formula	method	remark	result
Au (single atom) / free-standing pristine 1L 1T-HfS2	rev-vdW-DF2 on r2SCAN+rVV10 geometries	not checked against measurements	E_b for penetration through the sheet, from the landing site 2.34 eV
Rh adatom on free-standing graphene with a 21.8° tilt grain boundary of pentagon-heptagon pairs	r2SCAN+rVV10	not checked against measurements	E_b for penetration through the sheet, from the landing site 5.42 eV
one aluminum atom on a free-standing, defect-free hexagonal BN monolayer	HSE06+rVV10 on r2SCAN+rVV10 geometries	not checked against measurements	E_b for penetration through the sheet, from the landing site 6.11 eV
one bismuth atom on an unsupported 1T-HfSe2 monolayer with two selenium vacancies, one on each side, at the closest possible distance	r2SCAN+rVV10	not checked against measurements; may not be converged; the empty opening is metastable; leaving the opening costs more	E_b for penetration through the sheet, from the landing site 1.79 eV
one B atom on free-standing pristine monolayer h-BN	RPBE-D3(0) on r2SCAN+rVV10 geometries	r2SCAN+rVV10 missed the one such barrier measured; bonds of the sheet break open; the atom probably desorbs more easily than it passes; changing places with one of the sheet's atoms may be far easier; partly strain, at r2SCAN+rVV10's lattice constant	ΔE‡ for passage through the sheet (from the landing site) 1.59 eV
single Mg atom on freestanding graphene with a V3 defect	HSE06+rVV10 on r2SCAN+rVV10 geometries	not checked against measurements; leaving the opening costs more	E_b for penetration through the sheet, from the landing site 0.38 eV
Cd single atom + V_S(top) in free-standing 1H-WS2 monolayer	rev-vdW-DF2 on r2SCAN+rVV10 geometries	not checked against measurements; assumes that the spin changes freely	out-of-plane diffusion barrier across the sheet from the top side, from the landing site 6.71 eV; activation energy for passing through the sheet from below, starting from the landing site 7.06 eV
one Hf atom on a free-standing 1H-MoS2 monolayer with an S tetravacancy, two adjacent sites vacant in both the top and bottom faces	HSE06+rVV10 on r2SCAN+rVV10 geometries	not checked against measurements; a trap on the path costs more to leave; leaving the opening costs more	E_b for penetration through the sheet, from the landing site 2.08 eV
Pt adatom on free-standing 1H-WSe2 monolayer with a W monovacancy	rev-vdW-DF2 on r2SCAN+rVV10 geometries	not checked against measurements; leaving the opening costs more	out-of-plane diffusion barrier across the sheet from the top side, from the landing site 0.11 eV; activation energy for passing through the sheet from below, starting from the landing site 0.11 eV
Sb single atom + V_S(top) in free-standing 1H-NbS2 monolayer	r2SCAN+rVV10 on rev-vdW-DF2 geometries	not checked against measurements; noisy, as this method makes the sheet falsely magnetic	out-of-plane diffusion barrier across the sheet from the top side, from the landing site 4.00 eV; activation energy for passing through the sheet from below, starting from the landing site 3.82 eV
one molybdenum atom on an unsupported 1T-PtSe2 monolayer with two selenium vacancies, one on each side, at the closest possible distance	RPBE on r2SCAN+rVV10 geometries	not checked against measurements; may not be converged; a trap on the path costs more to leave; leaving the opening costs more	E_b for penetration through the sheet, from the landing site 0.08 eV
one W atom on free-standing monolayer 1T-PtS2 with two S vacancies, one in each face and as close as they can be	r2SCAN+rVV10	not checked against measurements; the empty opening is metastable; a trap on the path costs more to leave	E_b for penetration through the sheet, from the landing site 0.10 eV
one Sr atom on free-standing monolayer 1H-MoS2 with two S vacancies, one in each face and as close as they can be	RPBE on r2SCAN+rVV10 geometries	not checked against measurements	E_b for penetration through the sheet, from the landing site 7.37 eV
one Ag atom on a freestanding ML h-BN membrane with a single N-site vacancy (V_N)	RPBE on r2SCAN+rVV10 geometries	not checked against measurements	out-of-plane diffusion barrier across the sheet from the top side, from the landing site 3.63 eV; activation energy for passing through the sheet from below, starting from the landing site 3.62 eV
Pd adatom on a free-standing GaS monolayer containing a single top-layer S vacancy	r2SCAN+rVV10	not checked against measurements; from below, a trap on the path costs more to leave	out-of-plane diffusion barrier across the sheet from the top side, from the landing site 3.08 eV; activation energy for passing through the sheet from below, starting from the landing site 0.39 eV
Rh (single atom) / free-standing pristine 1L 1T-HfS2	rev-vdW-DF2 on r2SCAN+rVV10 geometries	not checked against measurements	E_b for penetration through the sheet, from the landing site 2.30 eV
one Sc atom on free-standing monolayer 1H-WS2 with two neighbouring empty S columns	r2SCAN+rVV10	not checked against measurements	E_b for penetration through the sheet, from the landing site 3.04 eV
one Sb atom on a free-standing 1H-WS2 monolayer with an S tetravacancy, two adjacent sites vacant in both the top and bottom faces	RPBE on r2SCAN+rVV10 geometries	not checked against measurements	E_b for penetration through the sheet, from the landing site 4.30 eV
isolated Ni atom on a suspended pristine InSe monolayer	RPBE on r2SCAN+rVV10 geometries	not checked against measurements; a trap on the path costs more to leave	E_b for penetration through the sheet, from the landing site 0.87 eV
single Ag adatom on a free-standing pristine 1H-WS2 monolayer	r2SCAN+rVV10	not checked against measurements	E_b for penetration through the sheet, from the landing site 7.30 eV
one Au atom on suspended single-layer 1H-MoSe2 with one O substituting for Se on the upper side	RPBE on r2SCAN+rVV10 geometries	not checked against measurements	out-of-plane diffusion barrier across the sheet from the top side, from the landing site 4.17 eV; activation energy for passing through the sheet from below, starting from the landing site 4.20 eV
Mo single atom + V_Se(top) in free-standing 1H-MoSe2 monolayer	RPBE on r2SCAN+rVV10 geometries	not checked against measurements; the top is a crossing of two electronic states; from below, a trap on the path costs more to leave; assumes that the spin changes freely	out-of-plane diffusion barrier across the sheet from the top side, from the landing site 2.72 eV; activation energy for passing through the sheet from below, starting from the landing site 0.20 eV
single Cu atom on free-standing ML 1H-MoTe2 with one empty Te column	RPBE on r2SCAN+rVV10 geometries	not checked against measurements; leaving the opening costs more	E_b for penetration through the sheet, from the landing site 0.96 eV
one Na atom on suspended single-layer 1H-WSe2 with one O substituting for Se on the upper side	r2SCAN+rVV10	not checked against measurements	out-of-plane diffusion barrier across the sheet from the top side, from the landing site 5.77 eV; activation energy for passing through the sheet from below, starting from the landing site 5.27 eV